Simulation summary

hcp Ru (101̄2)[12̄10] symmetric tilt grain boundary containing Ni, solute concentration at the boundary of 1 atom/0.69 nm²
functional: DFT-r2SCAN
remark: this method missed its lab check
segregation energy from a substitutional site in bulk Ru (negative if bound) (most stable site): -0.56 eV

Si at the coincidence boundary between Ru (0001) and trigonal α-quartz SiO₂ (0001) terminated by O, substituting for Ru 0.4 Å from the interface plane, towards the SiO2, one solute atom per 0.82 nm², matched at 13:4 surface cells, rotated by 13.9°, SiO2 strained by -0.9% and -0.9%
functional: DFT-r2SCAN
remark: not checked against measurements; an idealized interface, with no sites tried inside the SiO2; a lower, rearranged form isn't counted; the solute relaxes over 1 Å off that site
segregation energy from a substitutional site in bulk Ru (negative if bound): -0.94 eV

interfacial Mn at coincident Ru(0001)/TaN(0001) (WC type, Ta-terminated), Γ = 1/1.01 atoms/nm², 16:13 interface supercell, twisted by 13.9°, TaN lattice strained 2.2% and 2.2%
functional: DFT-PBEsol
remark: not checked against measurements; an idealized interface, with no sites tried inside the TaN
segregation energy from a substitutional site in bulk Ru (negative if bound) (most stable site): -0.01 eV

molybdenum at the coincidence-lattice interface of ruthenium (0001) with the titanium-terminated (111) face of TiN, on the highest-compression Ru site, 1 solute per 1.01 nm², 16:13 surface-cell ratio, 13.9° in-plane rotation, TiN under 0.3% and 0.3% strain
functional: DFT-r2SCAN
remark: not checked against measurements; an idealized interface, with no sites tried inside the TiN
segregation energy from a substitutional site in bulk Ru (negative if bound): 0.02 eV

Si at the coincidence interface of Ru(0001) with Si-terminated 3C-SiC(111), solute occupying the most open Ru site, one per 0.76 nm², surface cells matched 4:3, rotated by 30°, SiC strained 1.4% and 1.4%
functional: DFT-r2SCAN
remark: not checked against measurements; an idealized interface, with no sites tried inside the SiC
segregation energy from a substitutional site in bulk Ru (negative if bound): -0.53 eV

Zn at the coincidence interface of Ru(0001) with Al-terminated α-Al2O3(0001), Γ = 1/0.76 atoms/nm², 3:1 interface supercell, twisted by 30°, Al₂O₃ lattice strained -1.6% and -1.6%
functional: DFT-r2SCAN
remark: not checked against measurements; an idealized interface, with no sites tried inside the Al2O3; the cell's two interfaces act on each other across the thin layer
segregation energy from a substitutional site in bulk Ru (negative if bound) (most stable site): -0.84 eV